Calculated properties

| compound | system | functional | remark | result |
|---|---|---|---|---|
| H2O on an a-Si3N4 slab with 4.3 F and 4.3 NH groups per nm² | intact molecule, surface coverage 0.86 nm^-2 | RPA@PBEsol//r2SCAN+rVV10 | not checked against measurements; one small patch, and a learned potential made the glass; the surface is metastable, as it has a lower form; at best metastable, as a reacted form is lower in r2SCAN+rVV10 | adsorption energy E_ads (negative = exothermic) -0.47 eV |
| XeF2/α-quartz SiO2(0001), geminal silanol density 9.7 nm⁻² | intact molecule, surface coverage 0.70 nm^-2 | HSE06-D3//r2SCAN+rVV10 | the same calculation in r2SCAN+rVV10 missed its lab check | adsorption energy E_ads (negative = exothermic) -0.31 eV |
| AlH(CH3)2 on Al-terminated RuAl(100) with 22.3 Ru atoms per nm² preadsorbed | cell cross-section 1.07 nm^2 | optB88-vdW//rev-vdW-DF2 | the same calculation in rev-vdW-DF2 missed its lab check on clean surfaces; a bond is so stretched that an adsorbate may be little more than its pieces; the program warned about an electronic state; an adsorbed state may be short-lived; it may split as it lands; the layer is metastable | E_ads (negative if bound) -4.04 eV; change in adsorption energy relative to the clean surface (positive = weaker binding) -2.07 eV |
| O2 adsorbed on Si-terminated ZrSi2(021) (axes c < a < b) | - | RPBE//rev-vdW-DF2 | the same calculation in rev-vdW-DF2 missed its lab check; some starts fell apart, so it may be short-lived | E_ads (negative if bound) -2.22 eV; formation energy ΔEf with respect to gaseous H2O and H2 2.50 eV |
| toluene adsorbed on hydroxylated α-Al2O3(0001), with 15.3 bridging OH per nm² | intact molecule, surface coverage 0.73 nm^-2 | ωB97M-V//r2SCAN+rVV10 | not checked against measurements | adsorption energy E_ads (negative = exothermic) -0.68 eV |
| CO/Ge(100) adsorption system, bare p(2×2) substrate with buckled dimers | intact molecule, surface coverage 0.78 nm^-2 | HSE06-D3//r2SCAN+rVV10 | the same calculation in r2SCAN+rVV10 missed its lab check | adsorption energy E_ads (negative = exothermic) -0.64 eV |
| Au(111) with adsorbed HCl and no other surface species or termination layer | intact molecule, surface coverage 0.86 nm^-2 | rev-vdW-DF2 | the same calculation in r2SCAN+rVV10 missed its lab check; the real surface's reconstruction is left out | adsorption energy E_ads (negative = exothermic) -0.19 eV |
| BuSH adsorbed on amorphous Si2N2O with 1.7 NH2, 3.4 OH and 3.4 NH per nm² | coverage 0.85 per nm², intact | r2SCAN+rVV10 | not checked against measurements; one small patch, and a learned potential made the glass; the surface is metastable, as it has a lower form | adsorption energy E_ads (negative = exothermic) -0.72 eV |
| (2,4-dimethylpentadienyl)(ethylcyclopentadienyl)ruthenium adsorbed on bare monoclinic WO3(001) | coverage 0.92 per nm², intact | RPBE-D3//r2SCAN+rVV10 | not checked against measurements; its spin isn't that in which it was relaxed; the gap nearly closes, so it's sensitive to the cell and method | adsorption energy E_ads (negative = exothermic) -1.55 eV |
| NF3 on the clean bixbyite In2O3(111) surface | intact molecule, surface coverage 0.56 nm^-2 | rev-vdW-DF2//r2SCAN+rVV10 | not checked against measurements; at best metastable, as a reacted form is lower in r2SCAN+rVV10 | adsorption energy E_ads (negative = exothermic) -0.27 eV |
| atomic F adsorbed on Si(100)-(2×1), with one Cl on each dimer atom | coverage of 0.85 nm⁻² | r2SCAN+rVV10 | not checked against measurements; a bond of the surface opens | adsorption energy E_ads (negative = exothermic) -3.79 eV; adsorption energy using one-half the total energy of free F2 as the zero -2.93 eV |
| MoF6 on clean Si0.5Ge0.5(100)-p(2×2) with buckled dimers | intact molecule, surface coverage 0.82 nm^-2 | r2SCAN+rVV10 | this method missed its lab check; partly dissociated, with a bond stretched by over 18%; the gap nearly closes, so it's sensitive to the cell and method; one random arrangement of the alloy | adsorption energy E_ads (negative = exothermic) -2.57 eV |